Calculated properties

Formula; Symmetry; System; Theory; Remark; Result; experiment
nickel vanadium sulfide NiV2S4; C2/m; (0 0 1) facet, slab thickness = 5.2 Å; PBEsol; -; DOS near E_F (about ±0.2 eV) 0.808 states/eV per atom; -
hafnium zirconium titanium nitride Hf4Zr2TiN7; R3m; -; PBEsol; -; "elastic tensor component C33 441.7 GPa; elastic tensor component C44 206.3 GPa; Poisson's ratio ν_H in the Hill approximation 0.252"; -
SrCd6Zn2Ag2; Amm2; -; PET-OMat-S (machine-learned potential); -; "polycrystalline shear modulus in the Voigt-Reuss-Hill approximation 11.13 GPa; Young's modulus (Voigt–Reuss–Hill average) 31.06 GPa; max. Γ phonon freq. (computed cell) 145.1 cm^-1; alloy formation enthalpy from the P-6m2 parent compounds SrCd6Zn4 and SrCd6Ag4 -1.676 meV atom⁻¹; Poisson's ratio ν_H in the Hill approximation 0.396; polycrystalline longitudinal elastic wave velocity v_l 2.955 km s⁻¹"; -
CoSeS; P3m1; sheet, 1 layer; rVV10; -; cleaving energy 0.68 J/m2; -
intermetallic Ag2Cu4Al; R3m; -; PBEsol; -; calculated band gap 0.00 eV; -
Ti4NbCN4; I4/mmm; point defect Ti(Nb)×, 50-atom simulation cell; r2SCAN; -; DOS near E_F (about ±0.4 eV) 0.409 states/eV per atom; -
ZnInPSe; R3m; -; HSE06; -; atomic volume 24.6 Å³/atom; -
calcium iridium oxide Ca5Ir3O12; P-62m; -; PBEsol+SOC; -; DOS near E_F (about ±0.4 eV) 0.403 states/eV per atom; -
Cd3HgS4; Pmn21; (010) surface, 14.3 Å film; r2SCAN; -; surface energy σ 0.32 J/m2; -
Ni3Ti-type TiPt3; -; point defect Sr(Ti) (site 2 of 2), 1 out of 12; PBEsol; -; substitution energy 2.02 eV; -
indium mercury selenide In4HgSe3; Pmn2_1; (1 1 0) facet, slab thickness = 12.0 Å; r²SCAN+D4; -; electron affinity (EA) 3.87 eV; -
tantalum niobium vanadium nitride Ta2NbV2N5; P3m1; point defect Nb(Ta)× (site 2 of 2), 40-atom simulation cell; HSE06; -; DOS near E_F (about ±0.4 eV) 0.048 states/eV per atom; -
body-centered cubic W; -; point defect Sb(W), 1 out of 32; AM05; doubtful: it includes the strain energy of another functional's geometry; substitution energy 1.63 eV; -
intermetallic Sr3Pt8Zn; Cm; point defect V(Sr)× (next to 12 Pt and 4 Sr), 36-atom simulation cell; r2SCAN; -; "average outward movement of the atoms coordinating the defect site -0.050 Å; max. displacement of host atoms 0.686 Å"; -
Pd6CoAl2; Fmmm; -; PBEsol; -; atomic volume 13.9 Å³/atom; -
lanthanum copper oxide La4CuO7; C2/m; -; r²SCAN+SOC; -; DOS near E_F (about ±0.4 eV) 0.060 states/eV per atom; -
Cd4AsSe2I; I-42m; point defect Sb(Se), 1 out of 8; PET-MAD-S 1.6 (machine-learned potential); -; substitution energy 1.80 eV; -
hcp Sn; P63/mmc; (10-11) surface, 10.2 Å film; HSE06; -; work function 4.19 eV; Sn (I41/amd): work function 4.38 eV (clean surface in vacuum)
rubidium chloride RbCl3; R-3m; point defect Se(Cl) (4-fold site), 1 out of 24; PBEsol; -; "total spin magnetic moment of the cell 1 Bohr magnetons; largest single-site spin moment (m_max) 0.351 Bohr magnetons"; -
CdZn4Te5; Cm; neutral Te vacancy (site 2 of 5), 30-atom cell; r2SCAN; -; "average outward movement of the atoms coordinating the defect site -0.176 Å; max. displacement of host atoms 0.852 Å"; -
Sc6As2S; C2/m; (1 1 0) facet, slab thickness = 3.5 Å; r2SCAN; -; surface energy σ 1.43 J/m2; -
Ca3CuN2O; P4/mmm; (1 1 0) facet, slab thickness = 4.9 Å; PBEsol; -; DOS near E_F (about ±0.2 eV) 0.729 states/eV per atom; -
SrGeF6; P312; -; HSE06; -; atomic volume 15.7 Å³/atom; -
Sc5Fe2Cu; Fmmm; -; r2SCAN; -; DOS near E_F (about ±0.4 eV) 1.069 states/eV per atom; -
calcium iridium germanide Ca3Ir2Ge4; C2/m; (0 1 0) facet, slab thickness = 8.6 Å; vdW-DF3-opt2; -; calculated band gap 0.00 eV; -
VZnGa2; I-4m2; (100) surface, 3.6 Å film; HSE06; doubtful: the cells may be in different spin or electronic states, so their differences needn't come from the stated change; DOS near E_F (about ±0.2 eV) 0.392 states/eV per atom; -
intermetallic Ru2NiCuAl4; I4mm; (1 0 0) facet, slab thickness = 4.0 Å; HSE06; -; DOS near E_F (about ±0.2 eV) 0.433 states/eV per atom; -
Al8P5Sb3; Amm2; point defect P(i)×, 32-atom simulation cell; r2SCAN; -; max. displacement of host atoms 0.508 Å; -
barium palladium germanide BaPdGe3; I4mm; (1 0 0) facet, slab thickness = 6.8 Å; MACE-MPA-0 (machine-learned potential); -; surface energy σ 0.61 J/m2; -
Cd4S3Te; Pm; point defect In(Cd) (site 2 of 4), 1 out of 16; HSE06; doubtful: it includes the strain energy of another functional's geometry; substitution energy 1.17 eV; -
Y2Ge3N4O3; -; (100) thin film, thickness ≈ 8 Å, indices referred to the ordered cell; LDA; -; VBM depth below vacuum 4.78 eV; -
intermetallic Ca5Mg; P-62m; point defect V(Ca)× (next to 9 Ca and 3 Mg), supercell size: 36 atoms, chemical potential limit: Mg-rich; OFR2; doubtful: it includes the strain energy of another functional's geometry; energy of formation 0.98 eV; -